Calculated properties

compound & symmetry & case & functional & remark & result & experimental value \\
\hline
La2ScAlO6 & R-3 & - & G0W0+BSE & doubtful & lowest direct exciton binding energy 0.585 eV; E_X (lowest bright state) 6.725 eV; strong-absorption onset (α = 10 μm⁻¹) 6.590 eV; reflectivity at 589 nm 12.26 %; real part of the complex refractive index at 589 nm 2.078 & - \\
Ba2MnB2O6 & C2/m & spins ferromagnetic & DD-RSH-CAM & - & net magnetization 0.5 Bohr magnetons per atom & - \\
Ca2AuO2I & R-3m & +1.5% biaxial strain in the (10-10) plane & PET-MAD-S 1.6+D3(BJ) (machine-learned potential) & - & energy difference ΔE with respect to the unstrained lattice 3.084 meV/atom; mean in-plane normal stress in the tension-positive convention 1.543 GPa & - \\
C7H6P2 & P21 & - & rVV10 & - & m_e* 2.17 m₀ & - \\
Ti8Pb & I4/mmm & - & SOGGA & doubtful: the average over energy may be far from the value at the Fermi level itself, and can even change the other way & D(E) averaged from about 0.2 eV below to about 0.2 eV above E_F 1.296 states/eV per atom & - \\
Ni2SSe2 & R-3m & at 1.5 GPa & r²SCAN & - & D(E) averaged from about 0.2 eV below to about 0.2 eV above E_F 0.603 states/eV per atom & - \\
Mg3P2O8 & Cmce & +2% biaxial strain in the (001) plane, other dimensions held & PBEsol & - & computed electronic band gap 4.6 eV & - \\
SrCuOF & P4/nmm & - & HSEsol & doubtful & hole conductivity effective mass (directional harmonic mean) 2.886 m₀ & - \\
IFCl2 & P-1 & - & PET-MAD-S 1.6+D3(BJ) (machine-learned potential) & - & frequency of the lowest Γ-point optical mode (negative values denote imaginary frequencies) 44.46 cm-1 & - \\
IrRhZnAl & P4222 & - & HSE06 & doubtful: it includes the strain energy of another functional's geometry & E_f -0.9 eV/atom & - \\
Xe & P63/mmc & - & HSE06+D3 & - & frequency of the lowest Γ-point optical mode (negative values denote imaginary frequencies) 12.28 cm-1 & - \\
ordered In0.5Ga0.5P & P3m1 & - & mBJ & - & computed electronic band gap 1.6 eV & In0.5Ga0.5P (alloy, F-43m): band gap 1.85 eV (direct) \\